Simulation summary

When Ti5Ta5Mo2 (space group C2/m) is calculated with r²SCAN, the CIELAB lightness is 75, the a* coordinate in CIELAB color space is 5, the CIELAB yellow-blue coordinate b* is 0.00 and the metric chroma C*ab is 5.